Computed values

- rhombohedral Ga7Sb5As2 (R3m), pressurized to 2 GPa: BLYP calculated Eg 0.00 eV
- Sn5Ge4Si (Imm2), at 2 GPa: r2SCAN+SOC calculated Eg 0.00 eV
- tetragonal CaCuAl6 (P4/mmm): GAM density of states N(E) averaged over approximately EF ± 0.2 eV 0.232 states/eV per atom
- tetragonal Mg2PtSn (P4/mmm): r2SCAN meta-GGA ρ × λ parallel to the c axis 12.19 10⁻¹⁶ Ω m²
- tetragonal HfTiMoCu (P4mm), lattice parameters set to HfTiMoPd values: HSE06 hybrid DFT (remark: without LO-TO splitting) maximum zone-center phonon frequency (no LO-TO splitting) 260 1/cm
- trigonal Y3CuZn2 (P-3m1), lattice parameters set to Y3AuZn2 values: DFT (PBEsol) e-ph resistivity at room temperature (I ∥ ab) 75.91 micro-ohm cm, e-ph resistivity at room temperature (I ∥ c) 104.6 micro-ohm cm, e-ph coupling constant 0.593, mean free path of electrons at room temperature 2.279 nm
- tetragonal TiNbAu (P4/nmm), under uniaxial strain of +2.4% in the [100] direction: DFT (PBEsol) softest optical mode frequency at q = 0 (negative if unstable) 80.85 1/cm
- tetragonal BaSrSn2N4 (I-4): PBEsol+D3(BJ)-ATM (remark: doubtful) static k value 16.7
- trigonal Ba3Ag2Cd2As4 (P-3m1): r2SCAN meta-GGA softest optical mode frequency at q = 0 (negative if unstable) 35.22 1/cm
- orthorhombic Cu2HgZrSe2Te2 (Fmm2): HSE06 hybrid DFT calculated Eg 0.92 eV
- tetragonal PtAu2Zn3 (P4/mmm): HSE06 hybrid DFT (remark: without LO-TO splitting) maximum zone-center phonon frequency (no LO-TO splitting) 188 1/cm
- orthorhombic SrCa3TeS3 (Amm2): DFT (PBEsol) polycrystalline longitudinal sound velocity 5.283 km/s, aggregate shear-wave velocity VS 3.116 km/s, Debye temperature from elastic wave velocities 348.6 K
- Sn5S2Se3 (R-3m): DFT (PBEsol) average volume per atom 25.2 Å3/atom
- tetragonal SrRuIrAs2 (I-4m2), lattice parameters set to BaRuIrAs2 values: DFT-LDA calculated Eg 0.00 eV
- tetragonal Ga4SiGeS2 (I-4): MACE-MPA-0 (machine-learned potential) E_f -0.27 eV/atom
- rhombohedral PbAl2HfSe6 (R-3): r2SCAN meta-GGA average volume per atom 26.7 Å3/atom
- monoclinic AgHgPS4 (Pc): r2SCAN meta-GGA average distance between each S atom and its closest neighbour 2.059 angstrom
- monoclinic ordered CdS0.75Te0.25 (Cm), -1.5% [100] uniaxial strain, lateral dimensions fixed: HSE06 hybrid DFT calculated Eg 1.36 eV
- monoclinic Li2PtO3 (C2/m), under uniaxial strain of +2.25% in the [100] direction: r2SCAN meta-GGA static k value 22.1
- orthorhombic CaAg3Au2 (Imm2): r2SCAN meta-GGA volumetric mass density 10.58 g/cm^3, mean distance to the closest neighbouring atom 2.897 angstrom, lattice constant a 5.501 angstrom, b lattice parameter 5.519 angstrom, length of lattice vector c 7.837 angstrom, average distance from Au to its 6 nearest neighbors 2.762 angstrom
- tetragonal Cu2CaGeS4 (I-42m): revTPSS (remark: doubtful: it includes the strain energy of another functional's geometry) E_f -0.69 eV/atom
- rhombohedral InGeTe2 (R-3m), -1.5% (0001) biaxial strain: HSE06 hybrid DFT (remark: without LO-TO splitting) maximum zone-center phonon frequency (no LO-TO splitting) 154 1/cm
- tetragonal Mn3FeAl4 (P4/mmm), -1.5% (110) biaxial strain: DFT (PBEsol) (remark: without LO-TO splitting) maximum zone-center phonon frequency (no LO-TO splitting) 379 1/cm
- hexagonal Ba3B2Hf3O12 (P-62m): r2SCAN+D3(BJ)-ATM softest optical mode frequency at q = 0 (negative if unstable) 59.38 1/cm, direction-averaged optical dielectric constant 3.654, orientationally averaged refractive index in the long-wavelength limit 1.912, birefringence (ne − no) 0.043